Computed values

compound  symmetry  case  functional  remark  result
rhombohedral zirconium titanium vanadium nitride ZrTi$_2$V$_2$N$_5$  R$\bar{3}$m  F on the N site (F$_\text{N}$) (next to 6 V), 1 of 20 replaced  DFT-r2SCAN  doubtful  lattice parameter a 3.031 Å; unit-cell parameter c 37.08 Å; doped-site bond distance d$_{avg}$, averaged over the 6 nearest neighbours 2.325 Å; atomic volume change ΔΩ/Ω$_0$ 2.207 %
trigonal Ru-Ir-Co compound Ru$_4$Ir$_5$Co$_3$  P3m1  Cu on the Ru site (CuRu) (site 1 of 4), 25% Cu doping  DFT-PBEsol  -  lattice parameter a 2.671 Å; unit-cell parameter c 25.13 Å; doped-site bond distance d$_{avg}$, averaged over the 12 nearest neighbours 2.625 Å; atomic volume change ΔΩ/Ω$_0$ -0.623 %
In4Sn5  I4/mmm  -  DFT-r2SCAN  -  lattice parameter a 10.03 Å; unit-cell parameter c 4.824 Å
tetragonal barium iridium germanide Ba$_3$Ir$_4$Ge$_4$  I$\bar{4}$2m  Ru on the Ir site (RuIr), 1 of 12 replaced  DFT-r2SCAN  -  lattice parameter a 7.865 Å; unit-cell parameter c 7.866 Å; doped-site bond distance d$_{avg}$, averaged over the 7 nearest neighbours 2.682 Å; atomic volume change ΔΩ/Ω$_0$ 0.015 %
Hf6VBi2  P31m  Cd substituting for Bi, 1 in 6  DFT-r2SCAN  -  lattice parameter a 7.865 Å; unit-cell parameter c 3.675 Å; doped-site bond distance d$_{avg}$, averaged over the 9 nearest neighbours 3.060 Å; atomic volume change ΔΩ/Ω$_0$ -0.641 %
tetragonal Mg-Au-In compound Mg$_2$AuIn  P4/mmm  Cu on the Mg site (CuMg), 1 of 16 replaced  DFT-r2SCAN  -  lattice parameter a 3.305 Å; unit-cell parameter c 7.241 Å; doped-site bond distance d$_{avg}$, averaged over the 13 nearest neighbours 3.023 Å; atomic volume change ΔΩ/Ω$_0$ -1.893 %
tetragonal Pt-Ni compound PtNi$_2$  I4$_1$/amd  -  DFT-PBEsol  -  lattice parameter a 3.631 Å; unit-cell parameter c 21.97 Å; calculated density 14.33 g/cm3; average distance from each atom to its closest neighbor 2.538 Å; minimum atomic pair distance r$_{min}$ 2.533 Å
monoclinic Ba$_3$Si$_2$As$_4$  C2/c  P on the As site (PAs) (next to 2 Si), 1 of 16 replaced  DFT-HSE06  -  lattice parameter a 9.593 Å; lattice constant b 17.53 Å; unit-cell parameter c 7.756 Å; doped-site bond distance d$_{avg}$, averaged over the 2 nearest neighbours 2.305 Å; atomic volume change ΔΩ/Ω$_0$ -0.382 %
tetragonal Mg-Cu-Zn compound Mg$_5$CuZn$_4$  P4/mmm  -  DFT-r2SCAN  -  lattice parameter a 3.210 Å; unit-cell parameter c 16.38 Å
rhombohedral Mn-Ga compound MnGa  R$\bar{3}$m  Fe on the Mn site (FeMn) (site 1 of 3), 1 of 13 replaced  DFT-r2SCAN  -  lattice parameter a 12.77 Å; unit-cell parameter c 7.971 Å; doped-site bond distance d$_{avg}$, averaged over the 12 nearest neighbours 2.584 Å; atomic volume change ΔΩ/Ω$_0$ 1.316 %
Heusler NbCo$_2$Al  Fm$\bar{3}$m  Hg on the Al site (HgAl), 1 of 8 replaced  DFT-PBEsol  -  lattice parameter a 5.916 Å; doped-site bond distance d$_{avg}$, averaged over the 8 nearest neighbours 2.658 Å; atomic volume change ΔΩ/Ω$_0$ 1.046 %
orthorhombic zirconium platinum silicide Zr$_2$PtSi$_2$  Immm  -  DFT-r2SCAN  -  lattice parameter a 3.797 Å; lattice constant b 5.390 Å; unit-cell parameter c 8.268 Å; calculated density 8.512 g/cm3; average distance from each atom to its closest neighbor 2.551 Å; minimum atomic pair distance r$_{min}$ 2.360 Å
HP-clinoenstatite magnesium metasilicate  -  C on the Si site (CSi), 25% C doping  DFT-HSE06  -  lattice parameter a 9.255 Å; lattice constant b 8.709 Å; unit-cell parameter c 5.121 Å; doped-site bond distance d$_{avg}$, averaged over the 4 nearest neighbours 1.590 Å; atomic volume change ΔΩ/Ω$_0$ -1.784 %
lanthanum chromium arsenide LaCrAs$_2$  -  thin film exposing the (11$\bar{2}$0) face, thickness t ≈ 8 Å (ordered-cell indices)  DFT-PBEsol  -  lattice parameter a 6.414 Å; lattice constant b 6.954 Å; average distance from each atom to its closest neighbor 2.589 Å; geometric thickness (center to center of the outermost atoms) 6.151 Å
rhombohedral GeSi$_5$  R3  -  DFT-r2SCAN  -  lattice parameter a 6.677 Å; unit-cell parameter c 19.14 Å
rhombohedral W-Mo compound W$_7$Mo  R$\bar{3}$m  -  DFT-r2SCAN  -  lattice parameter a 8.960 Å; unit-cell parameter c 10.98 Å